First-principles data

With PBEsol, harmonic, we obtain for monoclinic MgCaLi2Cl6 in C2/c a lowest optical phonon at Γ (negative if imaginary) by PBEsol of 51 cm⁻¹, a highest phonon at Γ without the LO shift by PBEsol of 392 cm⁻¹, a lowest phonon among the waves that double the cell (negative if imaginary) by PBEsol of 29 cm⁻¹, a most imaginary phonon (negative, or 0 if there is none) by PBEsol of 0 cm⁻¹, a top of the phonon spectrum by PBEsol of 423 cm⁻¹ and a mean phonon frequency by PBEsol of 191 cm⁻¹. With r2SCAN+rVV10, we obtain for tetragonal AlCuLi4Si2 in P-4m2 a calculated band gap of 0.00 eV. With r2SCAN, we obtain for Li5InB3 in C2/m a density of 2.42 g/cm³, an energy above competing phases of 46 meV/atom, a cohesive energy of 3.43 eV/atom and a states at Fermi level of 0.22 per eV per atom. Calculations on orthorhombic AlCa2Si3 in Fmmm with r2SCAN, for the best-conducting or the mean polarisation yield an energy of the lowest plasmon for the best-conducting or the mean polarisation of 14.30 eV. With r2SCAN, we obtain for monoclinic NbCsB2O6 in Cm a formation energy of -2.71 eV per atom. Calculations on NiPdZn2 in I4/mmm with PBEsol yield a magnetic moment of 0.00 μB per atom. With r2SCAN+rVV10, we obtain for PbGeS3 in Cc a magnetic moment of 0.00 μB per atom. Calculations on LaPtPb in P-62m with r2SCAN yield a density of 12.00 g/cm³, an energy above competing phases of -47 meV/atom, a cohesive energy of 5.15 eV/atom and a states at Fermi level of 0.39 per eV per atom.